Calculated properties

At the transition-state theory on r2SCAN+rVV10 level, the reaction O-H* + HfCl4 → O-HfCl3* + HCl at a full inhibitor layer of dichlorodimethylsilane (bound by SiMe2Cl2 + H* → SiC2H6Cl* + HCl; 2.8 per nm²) on amorphous SiO2 with 4.1 OH per nm² (1.45 nm² cell, gas at 10 Pa) (remark: not checked against measurements; one patch of a glass that a learned potential made; the slab has a lower form; with estimated vibrations) shows a log10 k in s⁻¹ for the product desorption step at 250 °C of 11.8 and a log10 of the reactive uptake coefficient at 250 °C of -6.5.